At the level of a mean-field microkinetic model on rev-vdW-DF2 (worse than guessing on published processes), Cu thermal ALD process [CuI]3/SiH₄ on Cu(111) (doses: 10 Pa for 2 s then 100 Pa for 10 s, with 5 s purges) (remark: this model missed its lab check; growth may be false or begin too cold, as the functionals may put it too far downhill; by-products leave only because the model's crowding weakens their binding; self-limited growth, with solid Cu15Si4 favoured) shows a net Cu gain per ALD cycle at a substrate temperature of 200 °C of 0.48 atoms/nm², a net Cu gain per ALD cycle at a substrate temperature of 300 °C of 2.5 atoms/nm² and a net Cu gain per ALD cycle at a substrate temperature of 400 °C of 20 atoms/nm².